DFT results

Within DFT (r2SCAN), K4Fe3RuO8 (space group P-4) is found to have a volume of 16 Å³ per atom.

Within r2SCAN+rVV10, CrNbVO6 (space group C2) is found to have a magnetic moment of 0.0 μB per atom.

Pd4Sn (space group I4/m) was studied in DFT (PBE), where its shear modulus equals 35 GPa and its Young's modulus equals 99 GPa.

Within r2SCAN with spin-orbit coupling, LaBiS3 (space group Pnma) is found to have a spin splitting at the valence edge in r2SCAN of 0.000 meV, a Rashba coefficient of the valence edge in r2SCAN of 0.00 eV Å, a spin splitting at the conduction edge in r2SCAN of 0.000 meV, a Rashba coefficient of the conduction edge in r2SCAN of 0.00 eV Å and a valley splitting of the valence edge in r2SCAN of 0.000 meV.

NaBeP (space group P63/mmc) was studied in hybrid DFT (HSE06), where its calculated band gap equals 2.2 eV.

Within RPBE, YNi4Cd (space group F-43m) (compare: elements) is found to have a volume in RPBE of 15.00 Å³ per atom, a formation energy in RPBE of -0.336 eV per atom and a largest moment on an atom in RPBE of 0.00 μB.

Hf3Ni2Sn3 (space group Cmcm) was studied in DFT (PBE), where its calculated band gap equals 0.0 eV.

Within a learned potential, on a structure that the potential relaxed and DFT didn't, Sr2Fe3As4 (space group Ibam) is found to have a volume by a learned potential, on a structure that it relaxed and DFT didn't of 19.68 Å³ per atom, a formation energy by a learned potential, on a structure that it relaxed and DFT didn't of -0.613 eV per atom and an energy above rivals by a learned potential, on a structure that it relaxed and DFT didn't of 40 meV per atom.